Calculated properties

| Compound | Space group | Case | Method | Remark | Isotropic ⁹¹Zr hyperfine coupling a [MHz] |
|---|---|---|---|---|---|
| ordered Hf<sub>0.5</sub>Zr<sub>0.5</sub>O<sub>2</sub> | No. 7 | Al-Y pair (Al<sub>Hf</sub>–Y<sub>Zr</sub>), polar orthorhombic phase, Hf and Zr in alternate (001) planes, charge -1, spin 1/2, about C1 symmetry, nucleus: Zr with 7 O at 2.00 to 2.31 Å, 3.2 Å from the atom with the most spin | r2SCAN on HSE06 geometries | this charge is never the stable one; the isotropic part is numerically unsure by about 3 MHz; the isotropic part lacks core polarization; in a test radical the isotropic part was over 25% off the all-electron value | 1.52 |
| monoclinic ZrO<sub>2</sub> | - | F-Nb pair (F<sub>O</sub>–Nb<sub>Zr</sub>), charge +1, spin 1/2, on the O site with 3 Zr at a mean 2.09 Å, about C1 symmetry, nucleus: Zr with 7 O at 2.05 to 2.26 Å, 3.4 Å from the atom with the most spin | DD-PBE0 on HSE06 geometries | hardly checked against measurements for such a metal; the isotropic part is numerically unsure by about 3 MHz; the isotropic part lacks core polarization | -11.1 |